DFT results

r2SCAN + Boltzmann transport run on LuCu2 in Imma (remark: this method missed its lab check) finished: electrical resistivity due to phonon scattering at 373 K, current along a = 16.5 uOhm cm, ρb(373 K), phonon-limited = 26.9 uOhm cm, electrical resistivity due to phonon scattering at 373 K, current along c = 33.6 uOhm cm, directionally averaged electron-phonon resistivity at 373 K = 23.5 uOhm cm
r2SCAN + Boltzmann transport run on tetragonal LaCu2Si2 in I4/mmm, no. 139 (remark: this method missed its lab check) finished: electrical resistivity due to phonon scattering at 373 K, current along a = 17.0 uOhm cm, electrical resistivity due to phonon scattering at 373 K, current along c = 15.9 uOhm cm, directionally averaged electron-phonon resistivity at 373 K = 16.6 uOhm cm